Computed values

Within GLLB-SC, indium gallium aluminum phosphide (In₂GaAl₂P₅) in Cm (biaxially strained by +2.25% in the (100) plane, cell otherwise fixed) is found to have a computed band gap of 2.55 eV.
KLaMnO3 in C2/m was studied in PBE+U, where its net magnetization equals 0.00 μB per atom.
Within SevenNet-l3i5 (machine-learned potential), HfZr intermetallic in P-6m2 ((0001)-plane biaxial strain: +2%) is found to have a lowest q = 0 optical phonon frequency ν_opt (minus sign if imaginary) of 71.87 1/cm.
WCl2Br2 in Cm (at 3 GPa) was studied in PET-OMat-S+D3(BJ) (machine-learned potential), where its volume equals 22.6 A^3/atom.